DFT results

LDA predicts that a (100) slab of tetragonal Cd$_2$SnTe$_3$ (I4/mmm, no. 139) (thickness t = 4.4 Å) has a calculated direct gap E$_g$,dir of 0.963 eV.
HSE03 predicts that rhombohedral Zn$_2$HgCd$_2$S$_5$ (R3m, no. 160) has a calculated direct gap E$_g$,dir of 1.451 eV.
r²SCAN gives a (11-20) slab of rhombohedral ordered MgS$_{0.5}$Se$_{0.5}$ (R3m, no. 160) (thickness t = 18.2 Å) a calculated direct gap E$_g$,dir of 3.614 eV.
HSE06@PBE predicts that a (010) slab of monoclinic BaNCSCl (P2$_1$/m, no. 11) (thickness t = 4.6 Å) has a calculated direct gap E$_g$,dir of 5.368 eV.
HSE predicts that a (11-20) slab of trigonal Hg$_3$SeTe$_2$ (P3m1, no. 156) (thickness t = 9.0 Å) has a calculated direct gap E$_g$,dir of 1.224 eV.
PW91 predicts that a (110) slab of tetragonal ordered Mg$_{0.5}$Cd$_{0.5}$O (P4/mmm, no. 123) (thickness t = 6.9 Å) has a calculated direct gap E$_g$,dir of 1.869 eV.
PBE+D3(BJ) predicts that InSe (R3m) has a calculated direct gap E$_g$,dir of 0.323 eV. In the lab, InSe (R3m) shows a smallest direct gap of 1.35 eV (rhombohedral).
PBE+D3(BJ) predicts that a sheet of BiSb3Se2Te4 (Cm) (1 layer) has a calculated direct gap E$_g$,dir of 0.997 eV.